DFT results

* A15 Nb₃Rh, hafnium substituting for niobium (Hf(Nb)), 1 in 24: N12 (remark: doubtful: it includes the strain energy of another functional's geometry) substitution energy -0.22 eV
* monoclinic Bi₃SbTe₆ (P2₁/m, no. 11), tin substituting for bismuth (Sn(Bi)) (site 2 of 3), 1 in 12: HSE06 (remark: doubtful: it includes the strain energy of another functional's geometry) substitution energy 0.45 eV
* gamma-gallium selenide, titanium substituting for selenium (Ti(Se)) (site 1 of 2), 1 in 14: LDA (remark: doubtful: it includes the strain energy of another functional's geometry) substitution energy 3.29 eV
* cubic ErNi₄Cd (F4̄3m, no. 216), palladium substituting for nickel (Pd(Ni)), 1 in 16: r2SCAN substitution energy -0.44 eV
* tetragonal Ba₃ZnN₂O (P4/mmm, no. 123), phosphorus substituting for nitrogen (P(N)), 1 in 8: PBEsol substitution energy -0.20 eV
* cubic TiNb₃ (Fm3̄m, no. 225), scandium substituting for titanium (Sc(Ti)), 1 in 8: HSE06 substitution energy 0.46 eV
* CaTaPd6 (P4/mmm), Cu substituting for Pd (next to 4 Ca and 8 Pd), 1 in 24: r2SCAN+SOC (remark: doubtful: it includes the strain energy of another functional's geometry) substitution energy 0.79 eV
* hexagonal Mg₇Sb (P6̄m2, no. 187), indium substituting for magnesium (In(Mg)) (site 2 of 3), 1 in 42: AM05 (remark: doubtful) substitution energy -0.26 eV